Calculated properties

## tetragonal AsCd4ISe2 in No. 121, (100) facet, 6.2 Å thin film
DFT-LDA results
ionisation energy: 5.66 eV